First-principles data

compound  case  functional  remark  result
amorphous Ga2O3  Ga atom (with a share of the trapped electrons; neighbours O at 1.92, 2.01, 2.01 and 2.11 Å; nearest metal Ga at 2.46 Å; 3.34 Å from the defect) at interstitial H (charge -1; as a hydroxyl; nearest metals Ga at 2.5 Å, Ga at 2.6 Å, Ga at 3.1 Å, Ga at 3.1 Å and Ga at 3.2 Å)  DFT (r2SCAN)  such values missed their lab check; a learned potential made the glass; metals trap two of the electrons; includes a lasting rearrangement of the glass  ⁷¹Ga quadrupole coupling constant (C_Q) -13.9 MHz; quadrupolar asymmetry parameter ηQ 0.68
Ga-Zn-O in the amorphous phase (Ga:Zn at. ratio 5:1)  Ga atom (bonded to 5 O; 3.67 Å from the defect) at interstitial H (charge -1; as H on metal; nearest metals Ga at 1.6 Å, Ga at 2.1 Å, Ga at 2.5 Å, Ga at 3.0 Å and Ga at 3.7 Å)  HSE06 on r2SCAN geometries  such values missed their lab check; a learned potential made the glass; usually not the lowest form at this charge; includes a lasting rearrangement of the glass  ⁷¹Ga quadrupole coupling constant (C_Q) -28.4 MHz
Ga-Zn-O in the amorphous phase (Ga:Zn at. ratio 1:1)  Ga atom (bonded to 4 O; 3.35 Å from the defect) at an O vacancy holding two H (charge 0; as two H on metals; the missing O was bonded to 2 Ga and 1 Zn; nearest metals Ga at 1.8 Å, Zn at 2.0 Å, Zn at 3.0 Å, Zn at 3.1 Å and Ga at 3.2 Å)  DFT (r2SCAN)  such values missed their lab check; a learned potential made the glass; includes a lasting rearrangement of the glass  ⁷¹Ga quadrupole coupling constant (C_Q) -18.1 MHz; quadrupolar asymmetry parameter ηQ 0.84
amorphous In-Ga-Zn-O (In:Ga:Zn = 3:2:1)  Ga atom (bonded to 4 O; 3.22 Å from the defect) at interstitial H (charge -1; as a hydroxyl; nearest metals Zn at 2.4 Å, Zn at 2.6 Å, Ga at 2.7 Å, In at 2.7 Å and In at 3.0 Å)  DFT (r2SCAN)  such values missed their lab check; a learned potential made the glass; metals trap two of the electrons, and in HSE06 such forms are almost never as stable as charge +1; includes a lasting rearrangement of the glass  ⁷¹Ga quadrupole coupling constant (C_Q) 7.0 MHz; quadrupolar asymmetry parameter ηQ 0.72
In-Ga-O in the amorphous phase (In:Ga at. ratio 1:5)  Ga atom (bonded to 5 O; 3.71 Å from the defect) at an O vacancy (charge +2; the missing O was bonded to 1 In and 2 Ga; nearest metals Ga at 2.2 Å, Ga at 2.4 Å, Ga at 2.8 Å, Ga at 2.8 Å and In at 2.9 Å)  HSE06 on r2SCAN geometries  such values missed their lab check; a learned potential made the glass  ⁷¹Ga quadrupole coupling constant (C_Q) 18.4 MHz
amorphous In-Ga-Zn-O (In:Ga:Zn = 1:4:1)  Ga atom (bonded to 4 O; 3.45 Å from the defect) at interstitial H (charge -1; as a hydroxyl; nearest metals Zn at 2.7 Å, In at 2.7 Å, In at 3.1 Å, Zn at 3.2 Å and Ga at 3.3 Å)  LAK on r2SCAN geometries  such values missed their lab check; a learned potential made the glass; metals trap two of the electrons, and in HSE06 such forms are almost never as stable as charge +1  ⁷¹Ga quadrupole coupling constant (C_Q) -13.8 MHz
In-Ga-O in the amorphous phase (In:Ga at. ratio 1:2)  Ga atom (bonded to 5 O; to 4 O without the defect; 2.69 Å from the defect) at an O vacancy holding one H (charge +1; as H on metal; the missing O was bonded to 3 Ga; nearest metals Ga at 1.9 Å, Ga at 2.3 Å, Ga at 2.7 Å, Ga at 2.9 Å and Ga at 2.9 Å)  LAK on r2SCAN geometries  such values missed their lab check; a learned potential made the glass  ⁷¹Ga quadrupole coupling constant (C_Q) 20.5 MHz
amorphous In-Ga-Zn-O (In:Ga:Zn = 2:1:2)  Ga atom (bonded to 4 O; 3.52 Å from the defect) at an O vacancy holding two H (charge +2; as one H on metal and a hydroxyl; the missing O was bonded to 2 In and 1 Zn; nearest metals In at 1.8 Å, Zn at 2.5 Å, Zn at 2.7 Å, In at 2.8 Å and Zn at 3.2 Å)  DFT (r2SCAN)  such values missed their lab check; a learned potential made the glass; the structure isn't a minimum in HSE06; includes a lasting rearrangement of the glass  ⁷¹Ga quadrupole coupling constant (C_Q) 14.7 MHz; quadrupolar asymmetry parameter ηQ 0.15
Ga-Zn-O in the amorphous phase (Ga:Zn at. ratio 2:1)  Ga atom (bonded to 4 O; 3.50 Å from the defect) at interstitial H (charge +1; as a hydroxyl; nearest metals Ga at 2.4 Å, Ga at 2.5 Å, Zn at 2.5 Å, Ga at 2.6 Å and Ga at 3.4 Å)  DFT (r2SCAN)  such values missed their lab check; a learned potential made the glass; includes a lasting rearrangement of the glass  ⁷¹Ga quadrupole coupling constant (C_Q) -6.8 MHz; quadrupolar asymmetry parameter ηQ 0.44
In-Ga-O in the amorphous phase (In:Ga at. ratio 1:1)  Ga atom (bonded to 4 O; 2.65 Å from the defect) at interstitial H (charge -1; as H on metal; nearest metals Ga at 1.7 Å, In at 1.8 Å, Ga at 2.7 Å, In at 3.1 Å and Ga at 3.3 Å)  HSE06 on r2SCAN geometries  such values missed their lab check; a learned potential made the glass; usually not the lowest form at this charge; includes a lasting rearrangement of the glass  ⁷¹Ga quadrupole coupling constant (C_Q) -20.0 MHz
amorphous In-Ga-Zn-O (In:Ga:Zn = 2:3:1)  Ga atom (neighbours O at 1.83, 1.84 and 1.88 Å; H at 1.62 Å; nearest metal Ga at 3.02 Å; 1.62 Å from the defect) at an O vacancy holding one H (charge +1; as H on metal; the missing O was bonded to 1 In and 2 Ga; nearest metals Ga at 1.8 Å, In at 1.9 Å, Ga at 2.8 Å, Ga at 3.3 Å and Ga at 3.4 Å)  DFT (r2SCAN)  such values missed their lab check; a learned potential made the glass  ⁷¹Ga quadrupole coupling constant (C_Q) 10.8 MHz; quadrupolar asymmetry parameter ηQ 0.22
amorphous In-Ga-Zn-O (In:Ga:Zn = 1:2:1)  Ga atom (bonded to 4 O; to 5 O without the defect; 2.29 Å from the defect) at an O vacancy (charge +2; the missing O was bonded to 1 In, 2 Ga and 1 Zn; nearest metals In at 2.2 Å, Ga at 2.3 Å, Ga at 2.3 Å, Zn at 2.4 Å and Ga at 3.2 Å)  DFT (r2SCAN)  such values missed their lab check; a learned potential made the glass; includes a lasting rearrangement of the glass  ⁷¹Ga quadrupole coupling constant (C_Q) 17.6 MHz; quadrupolar asymmetry parameter ηQ 0.74
In-Ga-O in the amorphous phase (In:Ga at. ratio 3:1)  Ga atom (bonded to 5 O; 3.04 Å from the defect) at an O vacancy with one H 2.6 Å away (charge -1; as H on metal; the missing O was bonded to 3 In; the metals nearest to the vacant site are In at 1.6 Å, In at 2.2 Å, In at 2.5 Å, In at 2.8 Å and Ga at 3.0 Å)  DFT (r2SCAN)  such values missed their lab check; a learned potential made the glass; it may ionize in a larger cell; metals trap two of the electrons, and in HSE06 such forms are almost never as stable as charge +1  ⁷¹Ga quadrupole coupling constant (C_Q) 22.7 MHz; quadrupolar asymmetry parameter ηQ 0.53